Calculated properties

crystal & symmetry & functional & remark & electron effective mass [m0] \\
\hline
BiCaMgPSr & Cmc2₁, orthorhombic & LDA & - & 0.28 \\
AsB₃PSb & Imm2, orthorhombic & OFR2 & - & 0.34 \\
Cu3AuI4 & P-43m & PBEsol & - & 0.10 \\
KNaRb₂Se₂ & P4mm, tetragonal & PBEsol & - & 0.27 \\
AsBaCs & P4/nmm, tetragonal & PBEsol & - & 0.27 \\
Al₂Ga₃P₂Sb₃ & R3m, rhombohedral & PBEsol & doubtful: the gap is so narrow that the bands may be inverted & 0.13 \\
Hf₂SSe₅Sn & P3m1, trigonal & rev-vdW-DF2 & - & 0.42 \\
AlF₆Ir & R3̄, rhombohedral & PBEsol & - & 3.40 \\
AlO₃Y & P3m1, trigonal & PBEsol & - & 0.38 \\
AsCaCdSbSr & Cmc2₁, orthorhombic & PBEsol & - & 0.11 \\
Cl₄Cs₂KRb & P2/m, monoclinic & r²SCAN+D3(BJ) & - & 0.43 \\
MgZn2P2 & P-3m1 & PBEsol & - & 0.21 \\